Simulation summary

Q: What does r2SCAN+rVV10 give for K5As2O4(N3)3 [No. 1] (gap: HSE06, wavelength: 589, thickness: 500)?
A: The computed Kane parameter Ep for the transition across the lowest direct bandgap is 0.17 eV.

Task: estimate the r²SCAN result for Cs2InAlH6 [C2/m] (gap: HSE06, wavelength: 589, thickness: 500).
Answer: computed Kane parameter Ep for the transition across the lowest direct bandgap 5.77 eV

Q: What does r2SCAN+rVV10 give for Cs2LiIr(CN)6 [No. 225] (gap: HSE06, wavelength: 589, thickness: 500)?
A: The computed Kane parameter Ep for the transition across the lowest direct bandgap is 2.07 eV.

Task: estimate the r2SCAN+rVV10 result for Pd3BrCl5 [No. 2] (gap: HSE06, wavelength: 2000, thickness: 500).
Answer: computed Kane parameter Ep for the transition across the lowest direct bandgap 0.00 eV

Task: estimate the r2SCAN+rVV10 result for TlPaS3 [No. 221] (gap: HSE06, wavelength: 589, thickness: 500).
Answer: computed Kane parameter Ep for the transition across the lowest direct bandgap 2.08 eV

Task: estimate the r2SCAN+U result for Li3FeNbO5 [Cm] (gap: HSE06, wavelength: 589, thickness: 500).
Answer: computed Kane parameter Ep for the transition across the lowest direct bandgap 0.00 eV

Task: estimate the r²SCAN result for Na5LiSb2 [P-6m2] (gap: HSE06, wavelength: 808, thickness: 500).
Answer: computed Kane parameter Ep for the transition across the lowest direct bandgap 3.75 eV

Task: estimate the GGA-PBE result for Ba3Er4O9 [No. 146] (gap: HSE06, wavelength: 589, thickness: 500) (remark: 4f levels left out).
Answer: computed Kane parameter Ep for the transition across the lowest direct bandgap 1.13 eV

Q: What does r2SCAN+rVV10 give for LiTl2AgTe2 [No. 115] (gap: HSE06, wavelength: 589, thickness: 500)?
A: The computed Kane parameter Ep for the transition across the lowest direct bandgap is 0.39 eV.

Q: What does r²SCAN give for europium orthosilicate [No. 12] (gap: HSE06, wavelength: 589, thickness: 500)?
A: The computed Kane parameter Ep for the transition across the lowest direct bandgap is 0.03 eV.

Q: What does r²SCAN give for zinc imide [No. 9] (gap: G0W0, wavelength: 589, thickness: 500)?
A: The computed Kane parameter Ep for the transition across the lowest direct bandgap is 1.79 eV.

Task: estimate the r2SCAN+rVV10 result for chalcopyrite In0.5Ga0.5P (gap: HSE06, wavelength: 589, thickness: 500).
Answer: computed Kane parameter Ep for the transition across the lowest direct bandgap 14.88 eV

Task: estimate the r²SCAN result for BiAlO3 [Cm] (gap: HSE06, wavelength: 589, thickness: 500).
Answer: computed Kane parameter Ep for the transition across the lowest direct bandgap 3.20 eV

Q: What does r²SCAN give for RhVO4 [P21] (gap: HSE06, wavelength: 589, thickness: 500)?
A: The computed Kane parameter Ep for the transition across the lowest direct bandgap is 0.08 eV.

Task: estimate the r2SCAN+rVV10 result for ordered Ga0.5Al0.5Te [No. 8] (gap: HSE06, wavelength: 589, thickness: 500).
Answer: computed Kane parameter Ep for the transition across the lowest direct bandgap 0.79 eV

Q: What does r2SCAN+rVV10 give for calcium hydride [No. 225] (gap: HSE06, wavelength: 589, thickness: 500)?
A: The computed Kane parameter Ep for the transition across the lowest direct bandgap is 13.58 eV.

Task: estimate the r2SCAN+rVV10 result for Hg2P2Se6 [No. 15] (gap: HSE06, wavelength: 589, thickness: 500).
Answer: computed Kane parameter Ep for the transition across the lowest direct bandgap 0.00 eV

Task: estimate the r²SCAN result for calcium scandate [No. 63] (gap: HSE06, wavelength: 589, thickness: 500).
Answer: computed Kane parameter Ep for the transition across the lowest direct bandgap 0.00 eV

Task: estimate the r2SCAN+rVV10 result for cesium cadmium bromide [No. 74] (gap: HSE06, wavelength: 589, thickness: 500).
Answer: computed Kane parameter Ep for the transition across the lowest direct bandgap 0.00 eV

Q: What does r2SCAN+rVV10 give for rubidium selenide [No. 189] (gap: HSE06, wavelength: 589, thickness: 500)?
A: The computed Kane parameter Ep for the transition across the lowest direct bandgap is 0.93 eV.

Task: estimate the r²SCAN result for KLi2TaO4 [No. 40] (gap: HSE06, wavelength: 589, thickness: 500).
Answer: computed Kane parameter Ep for the transition across the lowest direct bandgap 0.03 eV

Q: What does r2SCAN+rVV10 give for TiP2O6 [No. 148] (gap: G0W0, wavelength: 589, thickness: 500)?
A: The computed Kane parameter Ep for the transition across the lowest direct bandgap is 0.51 eV.

Q: What does r2SCAN+rVV10 give for K2CuAuBr6 [P21/c] (gap: HSE06, wavelength: 1550, thickness: 500)?
A: The computed Kane parameter Ep for the transition across the lowest direct bandgap is 1.20 eV.

Q: What does r2SCAN+rVV10 give for Pd3SeS3Cl2 [No. 8] (gap: HSE06, wavelength: 2000, thickness: 500)?
A: The computed Kane parameter Ep for the transition across the lowest direct bandgap is 0.00 eV.